orthorhombic K₄Br₂IClF₄ (No. 38) was studied in SevenNet-l3i5 (machine-learned potential), where its bulk modulus equals 15 GPa.
Within Stillinger-Weber (force field), Hg3ZnSeTe3 (Pmm2) is found to have a shear modulus (Hill average) of 16.42 GPa, a Young's modulus (Hill average) of 44.10 GPa, a Poisson's ratio (Hill average) of 0.343, a longitudinal speed of sound in a polycrystal of 3.007 km/s, a transverse speed of sound in a polycrystal of 1.471 km/s and an elastic Debye temperature of 156.8 K.
Within DFT (r2SCAN), tetragonal ScSnTe (No. 129) (-1% equibiaxial strain in (001)) is found to have a theoretical band gap of 0.00 eV.
Sn3GeO8 (R-3) was studied in PET-OMat-S (machine-learned potential), where its volume equals 10.9 Å³ per atom.
Within PET-OMAD-S (machine-learned potential), CaZr2Pd2 (I4/mmm) is found to have a volume of 22.6 Å³ per atom.
tetragonal Nb₄GaSi (No. 97) (same cell size and shape as Zr₄GaSi) was studied in hybrid DFT (HSE06) (remark: without LO-TO splitting), where its highest zone-center phonon equals 296 cm⁻¹.
TiN was studied in DFT (PBEsol), where its highest zone-centre vibration of the computed cell equals 565.0 cm⁻¹, its Poisson's ratio (Hill average) equals 0.222, its longitudinal speed of sound in a polycrystal equals 10.19 km/s, its transverse speed of sound in a polycrystal equals 6.090 km/s and its elastic Debye temperature equals 954.1 K. Experimentally, TiN (Fm-3m) has a Poisson's ratio of 0.25, a longitudinal speed of sound of 9.4 km/s (Brillouin scattering), a transverse speed of sound of 5.72 km/s (Brillouin scattering) and a Debye temperature of 636 K (B1, calorimetric, computed per mole of metal atoms, not per mole of all atoms, low-temperature specific heat).
Within hybrid DFT (HSE06), In4Sn4Bi3Sb (P-43m) is found to have a volume of 33.4 Å³ per atom.
tetragonal PtCu₂Ga (No. 123) was studied in DFT-LDA, where its volume equals 12.7 Å³ per atom.
Within rev-vdW-DF2, rhombohedral Sr₂TeBr₂ (No. 166) (uniaxial strain ε = +1.5% along [0001]) (remark: without LO-TO splitting) is found to have a highest zone-center phonon of 159 cm⁻¹.
orthorhombic Cs₄Au₂PSb (No. 38) was studied in DFT (PBEsol), where its theoretical band gap equals 0.86 eV.
Within HSE06+BSE, cubic RbTaO₃ (No. 221) (same cell size and shape as KTaO₃) is found to have a refractive index at 589 nm with excitons of 2.424.